| compound | space group | case | functional | remark | result |
|---|---|---|---|---|---|
| YMg2O2(PO4) | P-1 | - | r2SCAN+rVV10 | - | E_form -3.16 eV per atom |
| ZrMo2O6 | P21/c | - | DFT (r2SCAN) | - | density 6.09 g cm⁻³; E_hull (compound itself excluded from the hull) 114 meV atom⁻¹; cohesive energy (E_coh) 6.32 eV per atom |
| HfMn3N | Pm-3m | - | DFT (r2SCAN) | - | density 9.00 g cm⁻³; E_hull (compound itself excluded from the hull) 444 meV atom⁻¹; cohesive energy (E_coh) 4.49 eV per atom; D(E_F) 0.31 per eV per atom |
| Cu3O4 | Pnnm | - | DFT (r2SCAN) | - | V/N 11.3 Å³ per atom |
| HfZrSn2O6 | P21/c | - | r2SCAN+rVV10 | - | calculated minimum direct band gap 0.30 eV |
| Au4BeCd3 | I4/mmm | (101) slab | r2SCAN+rVV10 | perhaps lowered by a distortion | specific surface energy 0.77 J m-2 |
| La2MoO5 | Pnma | - | DFT (r2SCAN) | - | largest local moment 0.87 μB; net magnetization 0.00 T; energy by which FM order is favored over the best competing order -13.1 meV per magnetic atom |
| Ti5VN8 | F-43m | - | DFT (r2SCAN) | - | V/N 10.6 Å³ per atom |
| Ba2TiVO6 | I41/amd | double counting: following, bands: r2scan, kelvin: 600 | r2SCAN+DMFT at 600 K | - | percentage of magnetic-ion-derived states at the poorer edge of the DMFT gap E_g, reported as 0 if E_g is zero or set by a wide band 0.00 % |
| Cs4(CN)I3 | Cm | - | DFT (r2SCAN) | - | magnetic moment 0.00 Bohr magnetons per atom |
| AlTi3O6 | Cc | - | DFT (r2SCAN) | - | shear modulus G 105 GPa; E-modulus 268 GPa |
| BiFeO3 | P63cm | - | r2SCAN+rVV10 | - | energy gain of the lowest magnetic state found (collinear or noncollinear) over the trial's own order 0.0 meV per magnetic atom; frozen-geometry noncollinear (NCL) energy gain 13.2 meV per magnetic atom; noncollinear (NCL) energy gain ΔE vs. the lowest collinear (CL) state 0.0 meV per magnetic atom; noncoplanar energy gain ΔE vs. the lowest collinear or coplanar spin arrangement 0.0 meV per magnetic atom; energy of the FM state above the lowest magnetic order (collinear or noncollinear) 214 meV per magnetic atom; magnetization allowing for noncollinear spins 0.00 T |